r²SCAN+D3(BJ) gives HgMg3S2Se2 in P3m1, trigonal an atomic volume of 25.0 Å³ per atom. optB88-vdW gives HgZn3Te4 in P3m1, trigonal an atomic volume of 31.8 Å³ per atom.